| Formula | Space group | Case | Functional | Remark | Result |
|---|---|---|---|---|---|
| cubic IrMgNbNi | F-43m, cubic | Co substituting for Ir, substitution level 1/8 | MS-B86bl | - | electronic density of states near the Fermi level (within about 0.4 eV) 0.843 states/eV per atom |
| orthorhombic Co3Rh2Ru3 | Pmm2, orthorhombic | - | MACE-MPA-0 (machine-learned potential) | - | G_Hill 128.2 GPa; E_VRH 328.6 GPa; highest Γ-point phonon frequency of the simulation cell 225.8 cm⁻¹; energy relative to the composition-weighted average of Ru3Rh5 and Ru3Co5 in their Pmm2 forms 11.64 meV/atom; Hill-averaged Poisson ratio 0.282; polycrystalline longitudinal sound velocity 6.180 km s⁻¹ |
| Sc6ZnAl5 | Cmmm | (010) surface, 7.1 Å film | r2SCAN meta-GGA | - | vacuum work function 4.1 eV |
| cubic Ga12Mn | Im-3, cubic | - | DFT (PBEsol) | - | electronic density of states near the Fermi level (within about 0.4 eV) 0.363 states/eV per atom; spin polarization near the Fermi level -1.29 %; maximum local spin moment 0.493 μ_B |
| rhombohedral AgAlAu4Mg2(11-20) | R-3m, rhombohedral | 11.4-Å-thick slab | HSEsol | - | electronic density of states near the Fermi level (within about 0.2 eV) 0.262 states/eV per atom |
| trigonal S2Se4Zr3 | P3m1, trigonal | - | HSE06+D3(BJ) | - | ΔEf -1.6 eV per atom |
| trigonal Cd5S4Se2Zn | P3m1, trigonal | neutral vacancy on the S sublattice (site 1 of 4), vs. pure elements, 36 atoms/cell | HSE06 hybrid DFT | doubtful: it includes the strain energy of another functional's geometry | E_f 3.1 eV |
| hexagonal Ga3In9SbSe11 | P-62m, hexagonal | intermediate pair configuration | r²SCAN+D3(BJ) | - | calculated HOMO-LUMO energy gap ΔEHL 0.169 eV |
| trigonal SSe3TaW | P3m1, trigonal | - | r²SCAN+D3(BJ) | - | electronic density of states near the Fermi level (within about 0.4 eV) 0.339 states/eV per atom |
| tetragonal Ga2LaPdRh | I-4m2, tetragonal | Ag substituting for Pd, substitution level 1/5 | r2SCAN meta-GGA | - | energy of substitution 1.5 eV |
| hexagonal AgGaSc(11-20) | P6_3/mmc, hexagonal | 8.9-Å-thick slab | PET-MAD-S 1.6 (machine-learned potential) | - | surface energy 1.5 J/m2 |
| monoclinic CMn2ScSi2Y | Cm, monoclinic | - | r²SCAN+rVV10 | - | electronic density of states near the Fermi level (within about 0.2 eV) 0.485 states/eV per atom; spin polarization near the Fermi level -11.46 %; maximum local spin moment 1.820 μ_B |